At the r2SCAN meta-GGA level, La2Ga2Si (space group Cmcm) shows a states at the Fermi level per eV per atom of its element (La 5d) of 0.67, a states at the Fermi level per eV per atom of its element (La 4f) of 0.064, a states at the Fermi level per eV per atom of its element (Ga 4s) of 0.015, a states at the Fermi level per eV per atom of its element (Ga 4p) of 0.30 and a states at the Fermi level per eV per atom of its element (Si 3p) of 0.12. According to r2SCAN meta-GGA, TmRuB2 (space group Pnma) has a states at the Fermi level per eV per atom of its element (Tm 5d) of 0.39, a states at the Fermi level per eV per atom of its element (Ru 4d) of 1.22 and a states at the Fermi level per eV per atom of its element (B 2p) of 0.30. At the r2SCAN meta-GGA level, Pd8Al2Bi (space group Cm) shows a states at the Fermi level per eV per atom of its element (Pd 4d) of 0.29, a states at the Fermi level per eV per atom of its element (Al 3p) of 0.41, a states at the Fermi level per eV per atom of its element (Bi 6s) of 0.11 and a states at the Fermi level per eV per atom of its element (Bi 6p) of 0.48. According to r2SCAN meta-GGA, Zr2PdCu (space group P4/mmm) has a states at the Fermi level per eV per atom of its element (Zr 4d) of 1.35, a states at the Fermi level per eV per atom of its element (Pd 4d) of 0.29 and a states at the Fermi level per eV per atom of its element (Cu 3d) of 0.19. According to r2SCAN meta-GGA, Hf2Fe5AlB2 (space group P4/mbm) has a states at the Fermi level per eV per atom of its element (Hf 5d) of 0.19, a states at the Fermi level per eV per atom of its element (Fe 3d) of 1.04, a states at the Fermi level per eV per atom of its element (Al 3p) of 0.084 and a states at the Fermi level per eV per atom of its element (B 2p) of 0.080. At the r2SCAN meta-GGA level, AgCoSe2 (space group P21/m) shows a states at the Fermi level per eV per atom of its element (Ag 4d) of 0.004, a states at the Fermi level per eV per atom of its element (Co 3d) of 0.034 and a states at the Fermi level per eV per atom of its element (Se 4p) of 0.047. At the r2SCAN meta-GGA level, Pd8Ga2Al (space group C2/m) shows a states at the Fermi level per eV per atom of its element (Pd 4d) of 0.26, a states at the Fermi level per eV per atom of its element (Ga 4s) of 0.093, a states at the Fermi level per eV per atom of its element (Ga 4p) of 0.35 and a states at the Fermi level per eV per atom of its element (Al 3p) of 0.31. According to r2SCAN meta-GGA, Ca2Cu3AlSi4 (space group P-4m2) has a states at the Fermi level per eV per atom of its element (Ca 3d) of 0.17, a states at the Fermi level per eV per atom of its element (Cu 3d) of 0.10, a states at the Fermi level per eV per atom of its element (Al 3p) of 0.062 and a states at the Fermi level per eV per atom of its element (Si 3p) of 0.29. At the r2SCAN meta-GGA level, PtB (space group P-3m1) shows a states at the Fermi level per eV per atom of its element (Pt 5d) of 0.078 and a states at the Fermi level per eV per atom of its element (B 2p) of 0.037. According to r2SCAN meta-GGA, Mo2As3P (space group Cm) has a states at the Fermi level per eV per atom of its element (Mo 4d) of 0.49, a states at the Fermi level per eV per atom of its element (As 4s) of 0.023, a states at the Fermi level per eV per atom of its element (As 4p) of 0.11 and a states at the Fermi level per eV per atom of its element (P 3p) of 0.10. According to r2SCAN meta-GGA, TiNi5Si (space group P4/mmm) has a states at the Fermi level per eV per atom of its element (Ti 3d) of 0.13, a states at the Fermi level per eV per atom of its element (Ni 3d) of 0.14 and a states at the Fermi level per eV per atom of its element (Si 3p) of 0.22. According to r2SCAN meta-GGA, Pt6AgSn (space group P4/mmm) has a states at the Fermi level per eV per atom of its element (Pt 5d) of 1.09, a states at the Fermi level per eV per atom of its element (Ag 4d) of 0.26, a states at the Fermi level per eV per atom of its element (Sn 5s) of 0.29 and a states at the Fermi level per eV per atom of its element (Sn 5p) of 0.16.